DFT results

## MgAg3Ga3 intermetallic (space group R-3)
r2SCAN results
CIE L*: 83
CIE a*: -3
CIE 1976 b* coordinate: -5
CIELAB chroma: 6

## Hf2AgAu (space group P4mm)
r2SCAN results
electron count per formula unit in the interstitial region: 0.12

## zirconium zinc nitride (Zr6Zn6N) (space group Fd-3m)
r2SCAN results
free-carrier plasma frequency: 1.91 eV
r.m.s. Fermi speed: 1.82 ×10⁵ m/s
product of electrical resistivity ρ and carrier mean free path λ: 27.0 ×10⁻¹⁶ Ω m²
current spin polarisation P: 42 %

## chromium nickel antimonide (CrNi9Sb2) (space group P4/mmm)
r2SCAN results
⟨V_Bader⟩(Cr): 9.9 Å^3
⟨V_Bader⟩(Ni): 11.4 Å^3
⟨V_Bader⟩(Sb): 16.1 Å^3

## SrIn3 intermetallic (space group Pmmn)
r2SCAN results
interband imaginary permittivity ε″ at 3 eV: 15
interband imaginary permittivity ε″ at 5 eV: 2.8

## La3SeS2 (space group P-3m1)
r2SCAN+rVV10 results
CIE L*: 61
CIE a*: 28
CIE 1976 b* coordinate: 15
CIELAB chroma: 31

## FeCrO2Br2 (space group Pmm2)
r2SCAN+U+rVV10 shifted to the HSE06 gap results
refractive index along the a axis at 589 nm: 2.49
real part of the refractive index for E ∥ b at 589 nm: 2.22
refractive index along the c axis at 589 nm: 2.32

## Hf2GaSb3 (space group P-4m2)
r2SCAN results
number of 5d electrons per hafnium atom in filled states: 3.2
Hf 5d-band center vs. E_F (occupied states): -2.27 eV
number of 4s electrons per gallium atom in filled states: 1.2
Ga 4s-band center vs. E_F (occupied states): -6.42 eV
number of 4p electrons per gallium atom in filled states: 2.3
number of 5s electrons per antimony atom in filled states: 1.5

## Sc2Cu7 (space group R-3m)
r2SCAN results
V/N: 14 Å³ per atom

## scandium nickel germanide (ScNi9Ge2) (space group P4/mmm)
r2SCAN results
free-carrier plasma frequency: 2.61 eV
r.m.s. Fermi speed: 2.26 ×10⁵ m/s
product of electrical resistivity ρ and carrier mean free path λ: 19.3 ×10⁻¹⁶ Ω m²
ω_p,min: 2.41 eV
maximum plasma energy ħω_p: 2.71 eV
resistivity scaling figure of merit ρλ for the best axis: 17.5 ×10⁻¹⁶ Ω m²

## Ca2Pd2AgAu5 intermetallic (space group P4/mbm)
r2SCAN results
small-sphere absorption in water over the 400–700 nm range: 26 μm²/μm³
small-sphere absorption in water over the 700–1350 nm range: 5.5 μm²/μm³

## strontium yttrium telluride (SrYTe2) (space group R-3m)
r2SCAN+rVV10 results
real part of the dielectric function at 633 nm: 2.2
imaginary relative permittivity (2nk) at 633 nm: 1.8